rhombohedral B3N2P (No. 155)
functional: DFT-HSE06
theoretical smallest direct gap: 3.108 eV

HfZr2Co3Zn3In3 (Imm2), +1.5% biaxial strain in the (001) plane
functional: DFT-r2SCAN
lowest optical phonon at the zone centre (negative if imaginary): 41.27 cm⁻¹

orthorhombic Ti-Nb-Mo-Ni compound Ti6Nb2MoNi3 (No. 65)
functional: PET-OMat-S (machine-learned potential)
energy of formation: -0.20 eV per atom

orthorhombic Ti-Pt-Pd compound TiPtPd2 (No. 63)
functional: DFT-r2SCAN
density: 12.73 g/cm³
mean distance to the nearest neighbour: 2.723 Å
lattice constant a: 5.506 Å
lattice constant b: 9.641 Å
lattice constant c: 4.480 Å
mean distance from the Pd site to its 12 nearest neighbours: 2.762 Å

AlSbSe3 (C2/m)
functional: MACE-MPA-0+D3(BJ) (machine-learned potential)
energy of formation: -0.48 eV per atom

tetragonal hafnium molybdenum germanide (HfMo5Ge2) (No. 115)
functional: optB88-vdW
energy of formation: -0.12 eV per atom

Ge8SnSi (Cm)
functional: DFT-HSE06
theoretical band gap: 0.54 eV

pyrite-type MgSe2 (Pa-3)
functional: DFT-PBEsol
remark: without LO-TO splitting
top optical phonon: 266 cm⁻¹

HgTe (F-43m), -3% biaxial strain in the (001) plane
functional: DFT-r2SCAN
density: 7.836 g/cm³
mean distance to the nearest neighbour: 2.830 Å
shortest distance from Te to its first shell of neighbours: 2.830 Å
longest distance from Te to its first shell of neighbours: 2.830 Å
strain normal to the (001) plane: 4.100 %
experimental value: unstrained HgTe (F-43m): density = 8.17 g/cm³

ZnBiI (Cmcm)
functional: PET-OMat-S+D3(BJ) (machine-learned potential)
shear modulus (Hill average): 13.82 GPa
Young's modulus (Hill average): 34.11 GPa
Poisson's ratio (Hill average): 0.234

trigonal tantalum niobium vanadium carbide (TaNb3V2C3) (No. 156)
functional: DFT-r2SCAN
density: 8.478 g/cm³
mean distance to the nearest neighbour: 2.127 Å
lattice constant a: 3.058 Å
lattice constant c: 14.46 Å
mean distance from the V site to its 3 nearest neighbours: 2.061 Å

tetragonal Ti2CN (No. 141)
functional: DFT-PBEsol
density of states within about 0.2 eV of the Fermi level: 0.307 states/eV per atom

B19 PtMo, +0.5% uniaxial deformation along [001]
functional: PET-MAD-S 1.6 (machine-learned potential)
lowest optical phonon at the zone centre (negative if imaginary): 90.09 cm⁻¹

tetragonal scandium nickel silicide (ScNi2Si2) (No. 139)
functional: DFT (LDA)
energy of formation: -0.88 eV per atom

monoclinic methane (No. 15), pressure: 8 GPa
functional: PBEsol+D3(BJ)
remark: without LO-TO splitting
top optical phonon: 3164 cm⁻¹

tetragonal Fe-Co-Mn compound Fe3CoMn2 (No. 123)
functional: DFT-HSE06
remark: doubtful: the cell isn't fully relaxed
density of states within about 0.2 eV of the Fermi level: 0.452 states/eV per atom
spin polarisation near the Fermi level: -47.49 %
largest spin moment on one atom: 3.982 μB

orthorhombic SnCSi (No. 44), -1.2% equibiaxial strain in (001)
functional: r²SCAN+SOC
volume: 16.9 Å³ per atom

BaSrAl4 (Imm2)
functional: DFT-PBEsol
density of states within about 0.2 eV of the Fermi level: 0.175 states/eV per atom
shear modulus (Hill average): 35.16 GPa
Young's modulus (Hill average): 83.30 GPa
Drude plasma energy (mean over directions): 2.290 eV
resistivity times mean free path, ρλ (mean over directions): 53.12 10⁻¹⁶ Ω m²
Poisson's ratio (Hill average): 0.185

rhombohedral K-Mg-Bi compound KMg4Bi3 (No. 166)
functional: PET-MAD-S 1.6 (machine-learned potential)
remark: without LO-TO splitting
top optical phonon: 289 cm⁻¹

monoclinic cadmium nitride (CdN6) (No. 5)
functional: LAK
remark: doubtful: it includes the strain energy of another functional's geometry
energy of formation: 0.36 eV per atom
experimental value: CdN6 (Pbca): formation enthalpy = 107.8 kcal/mol (298 K)

BeAg2SiS4 (I-4)
functional: TASK
mean electron mass: 0.41 electron masses

BaPdGe3 (Fmm2)
functional: SCAN+rVV10
density of states within about 0.4 eV of the Fermi level: 0.328 states/eV per atom

Cd2Sn2S3Se (R3m), on the lattice of Pb2Sn2S3Se
functional: GW (G0W0@r²SCAN)
theoretical band gap: 0.72 eV

cubic Sr-Ca-Au-Bi compound SrCaAuBi (No. 216)
functional: DFT-r2SCAN
bulk modulus: 42 GPa